Calculated properties

ZrN (Fm-3m), bound P–vacancy pair, with the vacancy on the Zr site,, P at a site neighboring 1 N by DFT (r2SCAN) → vibrational energy ħω of P in the fixed host (lowest of three modes) 32 meV, vibrational energy ħω of P in the fixed host (middle of three modes) 32 meV, vibrational energy ħω of P in the fixed host (highest of three modes) 58 meV
IrO2 (P42/mnm), interstitial P, most stable site, P next to 3 O, host Ir displaced off the lattice sites by DFT (r2SCAN) → vibrational energy ħω of P in the fixed host (lowest of three modes) 75 meV, vibrational energy ħω of P in the fixed host (middle of three modes) 81 meV, vibrational energy ħω of P in the fixed host (highest of three modes) 82 meV